Simulation summary

formula	symmetry	case	theory	remark	γ_surf [J/m^2]	measured
orthorhombic Ru2CoCuAl2	Cmmm, #65	(100) face, 8.2 Å thick film	MACE-MPA-0 (machine-learned potential)	-	2.2	-
hexagonal BiPd	P6_3/mmc, #194	(10-10) face, 3.7 Å thick film	PET-MAD-S 1.6 (machine-learned potential)	-	0.6	-
tetragonal GeTiO4	P-42_1m, #113	(100) face, 9.1 Å thick film	PBE	-	0.6	-
MgGeAs2	Pna21	(010) surface, 4.2 Å film	PET-OMat-S (machine-learned potential)	-	0.4	-
WMoGe2Si2	Cmmm	(010) surface, 16.2 Å film	BLYP	doubtful: it includes the strain energy of another functional's geometry	0.8	-
rhombohedral ordered Mg0.5Zn0.5Se	R3m, #160	(11-20) face, 6.1 Å thick film	PBEsol	-	0.5	-
monoclinic AlCu	C2/m, #12	(100) face, 7.6 Å thick film	PBEsol	-	1.4	-
tetragonal MoGeSi	I4mm, #107	(110) face, 9.2 Å thick film	PET-OMat-S (machine-learned potential)	-	1.7	-
tetragonal KZn2Ga2	P4/nmm, #129	(100) face, 6.7 Å thick film	LDA	-	0.8	-
zinc-blende HgSe	-	(110) face, 6.5 Å thick film	LDA	doubtful: it includes the strain energy of another functional's geometry	0.3	-
cubic AlN	F-43m, #216	(110) face, 10.8 Å thick film	revPBE+D3(BJ)	doubtful: it includes the strain energy of another functional's geometry	2.9	-
monoclinic ordered Hf0.5Zr0.5Au2	C2/m, #12	(100) face, 13.1 Å thick film	PET-OMAD-S (machine-learned potential)	-	1.6	-
Ga4AlAs5	Imm2	(100) surface, 6.0 Å film	PBE+D3(BJ)	doubtful: it includes the strain energy of another functional's geometry	0.9	-
LaRhGe3	I4mm	(100) surface, 6.6 Å film	MACE-MPA-0 (machine-learned potential)	-	0.9	-
orthorhombic LiBC5	Amm2, #38	(010) face, 11.5 Å thick film	RPBE	doubtful: it includes the strain energy of another functional's geometry	3.0	-
AuCu3-type YSn3	Pm-3m, #221	(111) face, 10.7 Å thick film	PBEsol	-	0.5	-
orthorhombic Cu2GeTe3	Imm2, #44	(100) face, 8.5 Å thick film	PBEsol	-	0.4	-
rhombohedral BeTiCTe	R3m, #160	(11-20) face, 10.0 Å thick film	PBEsol	doubtful: the cells may differ in a second way, such as a distortion that only some of them made, so their differences needn't come from the stated change	-1.1	-
Bi-I	-	(11-20) face, 9.2 Å thick film	WC	doubtful: it includes the strain energy of another functional's geometry	0.4	Bi (phase not stated): mean surface energy = 0.55 J/m² (523 K)
orthorhombic CuBiSCl2	Cmcm, #63	(100) face, 6.0 Å thick film	PET-MAD-S 1.6 (machine-learned potential)	-	0.4	-
greenockite (CdS)	-	(11-20) face, 8.4 Å thick film	Stillinger-Weber (force field)	-	0.9	-
tetragonal HfSiO4	I4_1/amd, #141	(110) face, 11.7 Å thick film	SevenNet-0+D3(BJ) (machine-learned potential)	-	1.6	-
rhombohedral InCu3O2	R-3m, #166	(0001) face, 13.1 Å thick film	WC	-	0.1	-
SnGeSTe	R3m	(11-20) surface, 8.2 Å film	PET-OMAD-S (machine-learned potential)	-	0.3	-
zincite (ZnO)	-	(10-10) face, 5.7 Å thick film	Tersoff (force field)	-	0.6	-
zinc-blende GaN	F-43m, #216	(110) face, 6.4 Å thick film	r²SCAN	doubtful: it includes the strain energy of another functional's geometry	1.9	-
Pd7Se2	P21/c	(010) surface, 10.7 Å film	r²SCAN	doubtful: it includes the strain energy of another functional's geometry	1.1	-
orthorhombic HfPtSi	Pnma, #62	(010) face, 5.9 Å thick film	r²SCAN	-	2.4	-
trigonal AuCuSn2	P-3m1, #164	(10-10) face, 3.7 Å thick film	PET-OMat-S (machine-learned potential)	-	0.6	-
monoclinic ordered PtGe0.5Si0.5	P2_1/m, #11	(010) face, 3.6 Å thick film	optB88-vdW	doubtful: it includes the strain energy of another functional's geometry	0.9	-
tetragonal Ga2AlAs3	I-4m2, #119	(100) face, 10.2 Å thick film	LDA	doubtful: it includes the strain energy of another functional's geometry	0.8	-
orthorhombic Ni3Fe	Pmmn, #59	(100) face, 4.1 Å thick film	PBE	-	2.0	-